DFT results

DD-PBE0 on HSE06 geometries predicts that vanadium at a substitutional site in diamond cubic silicon (space group Fd3̄m) (charge 0, spin 1/2, about D2d symmetry, nucleus: V with 4 Si at 2.45 to 2.46 Å, part of the defect and with the most spin) (remark: transition-metal guests' couplings missed their lab check; the ground state is unsure; sensitive to the k-mesh; the orbital term is left out, and may be large) has an isotropic ⁵¹V hyperfine coupling constant of -28.3 MHz and a ⁵¹V anisotropic hyperfine coupling constant b (A_∥ = A_iso + 2b) of -73.1 MHz.